Formula, Space group, Case, Theory, Remark, Result
trigonal W2SnMoS8, P3m1, -, rev-vdW-DF2, doubtful: it includes the strain energy of another functional's geometry, formation energy -0.7 eV/atom
hexagonal NbRu3, P63/mmc, -, DFT-LDA, -, electronic DOS in a window of about ±0.2 eV centered on the Fermi energy 1.327 states/eV per atom
Na2PbSnCl6, R3, -1% uniaxial strain along [0001], DFT (PBEsol), -, average volume per atom 28 Å3/atom
cubic Mg3Ca, Pm-3m, -, PET-OMat-S (machine-learned potential), -, lowest zone-center optical phonon frequency (negative if imaginary) 139.6 cm^-1
tetragonal HgZnTe2, I-42d, under 3 GPa, N12, -, lowest zone-center optical phonon frequency (negative if imaginary) 25.43 cm^-1
tetragonal Cd2SeTe, I-42d, -, DFT (PBEsol), -, formation energy -0.5 eV/atom
tetragonal CaPtGeH, P4/nmm, -, r2SCAN meta-GGA, -, average volume per atom 16 Å3/atom
rhombohedral BaSb2As2O11, R-3m, -, r2SCAN meta-GGA, -, directionally averaged hole effective mass (harmonic mean) 2.176 m0